Relaxed structures from a DFT study of these cases:
- cleavage on the (0001) plane of PtSe2 (P-3m1); 1T polytype
- the (0001) surface of PtSe2 (P-3m1); 1T polytype, cut between atomic planes 2.70 Å apart, with Se outermost on both sides

They can include metastable forms, forms that only their symmetry keeps from distorting, and reference structures, such as a clean host or a free molecule. Many lattices were held, and may come from another functional. Learned potentials proposed many of the starting structures, and made any amorphous part.

The crystal (PtSe2), relaxed in r2SCAN+rVV10 with the lattice free:
{"group": "P-3m1", "cell": {"a": 3.729, "c": 5.299}, "sites": [["Pt", "1a", 0, 0, 0], ["Se", "2d", "1/3", "2/3", 0.2455]]}

A slab (4 Pt and 8 Se atoms), relaxed in r2SCAN+rVV10 with the first 4 atoms held:
12
Lattice="3.7291 0 0 1.8646 3.2295 0 0 0 31" pbc="T T F"
Pt 0 0 12.849
Se 3.729 2.153 14.15
Se 1.865 1.077 16.847
Pt 0 0 18.148
Se 1.848 1.083 6.213
Pt 3.712 0.007 7.525
Se 3.713 2.16 8.816
Se 1.864 1.077 11.548
Se 3.73 2.153 19.449
Se 1.888 1.081 22.185
Pt 0.023 0.004 23.477
Se 3.752 2.157 24.789

The crystal (PtSe2), relaxed in rev-vdW-DF2 with the lattice free:
{"group": "P-3m1", "cell": {"a": 3.773, "c": 5.101}, "sites": [["Pt", "1a", 0, 0, 0], ["Se", "2d", "1/3", "2/3", 0.2539]]}

The crystal (PtSe2), relaxed in optB88-vdW with the lattice free:
{"group": "P-3m1", "cell": {"a": 3.783, "c": 5.235}, "sites": [["Pt", "1a", 0, 0, 0], ["Se", "2d", "1/3", "2/3", 0.25]]}
